Formula  Space group  Functional  Formation energy per atom [eV/atom]
Na2Hf6N7  R-3m  r2SCAN+rVV10  -1.6
Pd2MnSn  Fm-3m  r2SCAN  -0.5
Ni2Cu4Zn5Ga2  R-3m, no. 166  r2SCAN  -0.2
Tl4Y7UCl28  P1  r2SCAN+rVV10  -2.4
Ac2TeSe2  I-42d, no. 122  r2SCAN  -2.2
NaCd30MoTe24Se8  Cmm2, no. 35  r2SCAN+rVV10  -0.5
Sr3PbAl2Sb2O12  Pn-3m, no. 224  r2SCAN  -2.5
Ge2AsP  P63mc  HSE06  0.0